Simulation summary

[GGA-PBEsol] NbGe [P213]: electronic DOS in a window of about ±0.2 eV centered on the Fermi energy = 0.522 states/eV per atom
[r²SCAN+rVV10] NbSe2IBr [P-1], atomically thin sheet, 4-layer: electron affinity χ = 4.17 eV
[GGA-PBEsol] Sc2PdCu [P4/mmm], (1 1 0) surface plane, 9.2-Å-thick slab: vacuum work function = 3.54 eV
[HSE] Ag8Sn3 [C2/m], (100) surface, 13.6 Å film: vacuum work function = 4.16 eV
[WC] RhPdNiAl [F-43m], Zn(Ni) defect, 1-in-8 replacement: electronic DOS in a window of about ±0.4 eV centered on the Fermi energy = 1.046 states/eV per atom, spin polarization near E_F = -45.14 %, maximum site-projected spin moment = 0.606 Bohr magnetons
[GGA-PBEsol] Zr2Co2Al [P4/mbm], (1 0 0) surface plane, 3.4-Å-thick slab: vacuum work function = 3.31 eV
[SevenNet-0 (machine-learned potential)] Ti3MoCo2SiGe2 [Pm]: bulk modulus = 162 GPa
[HISS] Sc6Al2N [Fm-3m], H(i)⁰ defect, 36-atom simulation cell: electronic DOS in a window of about ±0.4 eV centered on the Fermi energy = 0.687 states/eV per atom
[GGA-PBEsol] Ca4ZrPd5 [P4/mmm]: bulk modulus = 73 GPa
[GGA-PBEsol] Sr7Ca3 [P-1] (remark: without LO-TO splitting): top zone-centre optical mode = 128 cm⁻¹
[PET-OMat-S (machine-learned potential)] Ir2MnTe6 [C2/m] (remark: without LO-TO splitting): top zone-centre optical mode = 256 cm⁻¹
[HSE03] calcite-type FeBO3 [R-3c], Co(Fe) defect, 1-in-8 replacement: total spin magnetic moment of the cell = 1 Bohr magnetons, maximum site-projected spin moment = 4.243 Bohr magnetons
[rev-vdW-DF2] WAl3 [Pmm2], neutral Al vacancy (site 1 of 3), 32-atom cell, Al-rich (remark: doubtful: it includes the strain energy of another functional's geometry): formation energy E_f = 0.98 eV
[MVS] TiSnS2Se2 [Imm2], (1 1 0) surface plane, 15.3-Å-thick slab: ionization potential = 6.36 eV
[vdW-DF2] SnGeS2Se2 [P21/m], Ga substituting for Sn, 1 in 4 (remark: doubtful: it includes the strain energy of another functional's geometry): substitution energy = 0.29 eV
[MACE-MPA-0 (machine-learned potential)] HfZr7Pt2Cu2 [Cm]: bulk modulus = 142 GPa
[GGA-PBEsol] Ag2GaBS4 [I-4]: reciprocal of the direction-averaged inverse hole effective mass = 0.761 m_0, G_H = 23.22 GPa, VRH Young's modulus = 63.90 GPa, elastic stiffness coefficient c11 = 115.4 GPa, elastic stiffness coefficient c12 = 75.51 GPa
[MS0] PbSnSe2 [P4/nmm], (1 0 0) surface plane, 8.7-Å-thick slab: electron affinity χ = 3.63 eV
[HSE] Zr2WTi2C5 [R-3m], Si substituting for C (next to 6 Ti), 1 in 20: substitution energy = 2.83 eV
[WC] SrFe2PAs [I4mm], Pb(As) defect, 1-in-5 replacement (remark: doubtful: it includes the strain energy of another functional's geometry): substitution energy = 2.55 eV
[evGW@r²SCAN] SiSSe [C2/m]: theoretical largest eigenvalue gap in the neighborhood of the Fermi level = 4.717 eV, theoretical gap between the highest occupied and lowest unoccupied levels = 4.717 eV
[DFT-LDA] Fe3Ni5 [Cmmm] (remark: doubtful: it includes the strain energy of another functional's geometry): heat of formation = -0.01 eV/atom
[HSE] NaIn2I3 [Immm], (001) surface, 21.5 Å film: ionization potential = 5.21 eV
[HSE] Pd5Zn2Al [I4/mmm], (1 0 0) surface plane, 10.0-Å-thick slab: theoretical band gap = 0.00 eV